formula	space group	system	theory	remark	result
monoclinic Al4CaHg4Mg2Sr	C2/m	-	MS0	-	D(E) averaged from about 0.4 eV below to about 0.4 eV above E_F 0.367 states/eV per atom
orthorhombic Si4TaTi	F222	-	r²SCAN	-	D(E) averaged from about 0.4 eV below to about 0.4 eV above E_F 0.260 states/eV per atom
tetragonal PdV2	P4/nmm	-	rev-vdW-DF2	-	D(E) averaged from about 0.4 eV below to about 0.4 eV above E_F 0.979 states/eV per atom
orthorhombic CaGaSiSr	Amm2	neutral antisite Si on the Ga sublattice (Si(Ga)), 28-atom cell	r2SCAN+SOC	-	D(E) averaged from about 0.4 eV below to about 0.4 eV above E_F 0.331 states/eV per atom
HfTi7N8	Cmmm	neutral N interstitial, 32-atom cell	HSE03	-	D(E) averaged from about 0.4 eV below to about 0.4 eV above E_F 0.319 states/eV per atom
trigonal MgPtSc	P31m	Ag replacing Mg (Ag(Mg)), 1 in 9	HSE	-	D(E) averaged from about 0.4 eV below to about 0.4 eV above E_F 0.567 states/eV per atom
trigonal Al3PdRh2Zr3	P31m	Mn replacing Rh (Mn(Rh)), 1 in 6	r2SCAN-L	-	D(E) averaged from about 0.4 eV below to about 0.4 eV above E_F 0.552 states/eV per atom
orthorhombic IrMoSi	Pnma	Ga replacing Si (Ga(Si)), 1 in 8	OFR2	-	D(E) averaged from about 0.4 eV below to about 0.4 eV above E_F 0.688 states/eV per atom
CuInGa4O8	F-43m	neutral O vacancy (next to 1 Cu and 3 Ga), 28-atom cell	r2SCAN+rVV10	-	D(E) averaged from about 0.4 eV below to about 0.4 eV above E_F 0.137 states/eV per atom; total magnetization of the cell 0.000 μB; largest on-site spin moment 0.000 μB
trigonal Al3CoNiPtZr3	P3	neutral O interstitial (O(i)), 27-atom cell	r2SCAN+rVV10	-	D(E) averaged from about 0.4 eV below to about 0.4 eV above E_F 0.456 states/eV per atom
orthorhombic BaLa3Te4	Cmmm	-	r²SCAN	-	D(E) averaged from about 0.4 eV below to about 0.4 eV above E_F 0.562 states/eV per atom
tetragonal NbPdTa	P4/nmm	-	r2SCAN+SOC	-	D(E) averaged from about 0.4 eV below to about 0.4 eV above E_F 0.740 states/eV per atom
Pt5GeP	P4/mmm	-	DFT-LDA	-	D(E) averaged from about 0.4 eV below to about 0.4 eV above E_F 0.461 states/eV per atom
tetragonal AlPt3	P4/mbm	Cu replacing Pt (Cu(Pt)) (site 2 of 3), 1 in 24	r2SCAN+SOC	-	D(E) averaged from about 0.4 eV below to about 0.4 eV above E_F 0.478 states/eV per atom
orthorhombic Ba4PdZn3	Pmm2	neutral Zn monovacancy (V(Zn)) (site 2 of 3), 32-atom cell	GGA-PBEsol	-	D(E) averaged from about 0.4 eV below to about 0.4 eV above E_F 0.886 states/eV per atom
monoclinic C6CrTa3Ti2	C2/m	-	vdW-DF-cx	-	D(E) averaged from about 0.4 eV below to about 0.4 eV above E_F 0.356 states/eV per atom; spin polarisation near the Fermi level 10.90 %; largest on-site spin moment 1.559 μB
orthorhombic Ba2Ga4Pd3Sn	C222	Zn replacing Ga (Zn(Ga)) (site 1 of 3), 1 in 12	rMS-RPBEl	doubtful: a reported test of magnetic order or of stability may not show what is said of it	D(E) averaged from about 0.4 eV below to about 0.4 eV above E_F 0.504 states/eV per atom
orthorhombic MoN4Nb3	Amm2	C replacing N (C(N)) (next to 1 Mo and 5 Nb), 12.5% C	r²SCAN	-	D(E) averaged from about 0.4 eV below to about 0.4 eV above E_F 0.135 states/eV per atom
orthorhombic CoNbP	Pnma	-	GGA-PBEsol	-	D(E) averaged from about 0.4 eV below to about 0.4 eV above E_F 0.712 states/eV per atom
tetragonal CuGa2LaMg	I-4m2	Pb replacing Mg (Pb(Mg)), 1 in 5	HSE12s	-	D(E) averaged from about 0.4 eV below to about 0.4 eV above E_F 0.343 states/eV per atom
triclinic CSi7Sn8	P1	neutral Sn monovacancy (V(Sn)) (site 2 of 8), 32-atom cell	GGA-PBEsol	-	D(E) averaged from about 0.4 eV below to about 0.4 eV above E_F 0.258 states/eV per atom
beta1-AlCu3	-	-	optPBE-vdW	-	D(E) averaged from about 0.4 eV below to about 0.4 eV above E_F 0.274 states/eV per atom
NaTi5Se8	C2/m	neutral Se interstitial, 28-atom cell	r2SCAN+SOC	-	D(E) averaged from about 0.4 eV below to about 0.4 eV above E_F 0.627 states/eV per atom
trigonal Mo2Ta3W4	P-3m1	neutral Mo monovacancy (V(Mo)), 36-atom cell	HSE	-	D(E) averaged from about 0.4 eV below to about 0.4 eV above E_F 0.498 states/eV per atom